{"formula": "gas-phase reaction Se(iBu)2 → Se(iBu) + iBu", "xc": "PBE0-D3(BJ)", "Se-C bond length to the leaving ligand in the reactant [Å]": 1.951, "summed Wiberg-Mayer bond order to the departing ligand": 0.99, "k_rel (relaxed force constant) of the bond undergoing dissociation [N/m]": 248, "total Bader charge of the departing ligand in the reactant complex [e]": -0.07, "De (frozen fragment geometries) [kJ/mol]": 311}
{"formula": "gas-phase reaction Se(CF3)2 → Se(CF3) + CF3", "xc": "PBE0-D3(BJ)", "Se-C bond length to the leaving ligand in the reactant [Å]": 1.967, "summed Wiberg-Mayer bond order to the departing ligand": 0.94, "k_rel (relaxed force constant) of the bond undergoing dissociation [N/m]": 240, "total Bader charge of the departing ligand in the reactant complex [e]": -0.17, "De (frozen fragment geometries) [kJ/mol]": 278}